According to HSE06 hybrid DFT, a complex of arsenic on the nitrogen site and manganese on the gallium site in gallium nitride (charge -1, spin 5/2, about C3v symmetry, nucleus: Ga with 4 N at 1.90 to 1.96 Å, 3.23 Å from the atom with the most spin, mean of 6 alike) (remark: the isotropic part lacks core polarization) has a Fermi contact term for ⁶⁹Ga of 12.2 MHz and a Ga-69 dipolar hyperfine constant A$_{dip}$ (A∥ = A$_{iso}$ + 2A_dip) of 0.66 MHz.